Simulation summary

At the r2SCAN+U level, C-type VP3O9 [Cc] shows a mean Bader charge (V) of 2.11 e, a mean Bader charge (P) of 3.91 e and a mean Bader charge (O) of -1.54 e. At the r²SCAN level, YScRuPt [F-43m] shows a mean Bader charge (Y) of 1.63 e, a mean Bader charge (Sc) of 1.59 e, a mean Bader charge (Ru) of -1.34 e and a mean Bader charge (Pt) of -1.89 e. At the r²SCAN level, rhombohedral Sr3Mg2Al7 [R-3m] shows a mean Bader charge (Sr) of 1.23 e, a mean Bader charge (Mg) of 1.37 e and a mean Bader charge (Al) of -0.92 e. At the r²SCAN level, trigonal Sr3Mg2Cu2P4 [P-3m1] shows a mean Bader charge (Sr) of 1.43 e, a mean Bader charge (Mg) of 1.61 e, a mean Bader charge (Cu) of -0.05 e and a mean Bader charge (P) of -1.85 e. According to r2SCAN+rVV10, K2U2ZrS6 [C2/m] has a mean Bader charge (K) of 0.82 e, a mean Bader charge (U) of 1.96 e, a mean Bader charge (Zr) of 2.09 e and a mean Bader charge (S) of -1.27 e. At the r²SCAN level, monoclinic Hf3Pd4As4 [Pm] shows a mean Bader charge (Hf) of 1.75 e, a mean Bader charge (Pd) of -0.47 e and a mean Bader charge (As) of -0.84 e. According to r²SCAN, hexagonal Ca3PtAl3Sn2 [P-62m] has a mean Bader charge (Ca) of 1.34 e, a mean Bader charge (Pt) of -3.31 e, a mean Bader charge (Al) of 0.98 e and a mean Bader charge (Sn) of -1.82 e. At the r²SCAN level, hexagonal Tl3Ga9O2S13 [P-6] shows a mean Bader charge (Tl) of 0.70 e, a mean Bader charge (Ga) of 1.42 e, a mean Bader charge (O) of -1.31 e and a mean Bader charge (S) of -0.94 e. At the r2SCAN+U level, tetragonal ordered Sr2CuW0.8Mo0.2O6 [I4/m] shows a mean Bader charge (Sr) of 1.65 e, a mean Bader charge (Cu) of 1.28 e, a mean Bader charge (W) of 3.16 e, a mean Bader charge (Mo) of 2.88 e and a mean Bader charge (O) of -1.28 e. According to r²SCAN, monoclinic Ag3Zn7 [C2/m] has a mean Bader charge (Ag) of -0.34 e and a mean Bader charge (Zn) of 0.14 e. At the r²SCAN level, orthorhombic Y2ScAg [Imm2] shows a mean Bader charge (Ag) of -2.18 e. According to r²SCAN, Zr3RhAl3Si2 [P-62m] has a mean Bader charge (Zr) of 1.40 e, a mean Bader charge (Rh) of -3.59 e, a mean Bader charge (Al) of 1.46 e and a mean Bader charge (Si) of -2.50 e. At the r²SCAN level, ScCu9In2 [R-3m] shows a mean Bader charge (Sc) of 1.65 e, a mean Bader charge (Cu) of -0.26 e and a mean Bader charge (In) of 0.33 e. According to r²SCAN, hexagonal Ca3PtSn5 [P-62m] has a mean Bader charge (Ca) of 1.38 e, a mean Bader charge (Pt) of -1.38 e and a mean Bader charge (Sn) of -0.55 e. At the r²SCAN level, trigonal Sc2WO6 [P321] shows a mean Bader charge (Sc) of 2.16 e, a mean Bader charge (W) of 3.17 e and a mean Bader charge (O) of -1.25 e. At the r²SCAN level, cubic Eu2FeH6 [Fm-3m] shows a mean Bader charge (Eu) of 1.44 e, a mean Bader charge (Fe) of 0.39 e and a mean Bader charge (H) of -0.55 e. At the r²SCAN level, orthorhombic Ca3MgGa3 [Cmcm] shows a mean Bader charge (Ca) of 1.34 e, a mean Bader charge (Mg) of 1.18 e and a mean Bader charge (Ga) of -1.73 e. According to r²SCAN, Sr3CuIrO6 [C2/c] has a mean Bader charge (Sr) of 1.59 e, a mean Bader charge (Cu) of 1.02 e, a mean Bader charge (Ir) of 1.65 e and a mean Bader charge (O) of -1.24 e. At the r2SCAN+U+rVV10 level, triclinic Ni(AsF6)2 [P-1] shows a mean Bader charge (Ni) of 1.57 e, a mean Bader charge (As) of 3.26 e and a mean Bader charge (F) of -0.67 e. According to r²SCAN, Cs2ZnOs(CN)6 [Fm-3m] has a mean Bader charge (Cs) of 0.92 e, a mean Bader charge (Zn) of 1.44 e, a mean Bader charge (Os) of 1.21 e, a mean Bader charge (C) of 0.77 e and a mean Bader charge (N) of -1.52 e. At the r2SCAN+rVV10 level, monoclinic Na3Ce2USe6 [C2/m] shows a mean Bader charge (Na) of 0.86 e, a mean Bader charge (Ce) of 1.78 e, a mean Bader charge (U) of 1.86 e and a mean Bader charge (Se) of -1.33 e. At the r²SCAN level, monoclinic La2Ti3O9 [C2/m] shows a mean Bader charge (La) of 2.18 e, a mean Bader charge (Ti) of 2.35 e and a mean Bader charge (O) of -1.27 e. At the r²SCAN level, cubic ScWTcOs [F-43m] shows a mean Bader charge (Sc) of 1.51 e, a mean Bader charge (W) of 0.55 e, a mean Bader charge (Tc) of -0.57 e and a mean Bader charge (Os) of -1.48 e. At the r²SCAN level, monoclinic Li2ScPuSe4 [P2/m] shows a mean Bader charge (Li) of 0.91 e, a mean Bader charge (Sc) of 1.82 e, a mean Bader charge (Pu) of 1.71 e and a mean Bader charge (Se) of -1.34 e.